[r²SCAN] monoclinic HfO2 in P21/c, In on Hf's site next to Sn on Hf's site, charge -1: average partial charge from Bader analysis of 2 oxygen atoms 1.4 Å away from the defect center = -1.33 e, O Bader charge (one atom, 2.4 Å from the defect center) = -1.30 e, O Bader charge (one atom, 2.5 Å from the defect center) = -1.29 e, average partial charge from Bader analysis of 2 oxygen atoms 2.9 Å away from the defect center = -1.33 e, average partial charge from Bader analysis of 2 oxygen atoms 3.1 Å away from the defect center = -1.34 e, average partial charge from Bader analysis of 2 oxygen atoms 3.3 Å away from the defect center = -1.29 e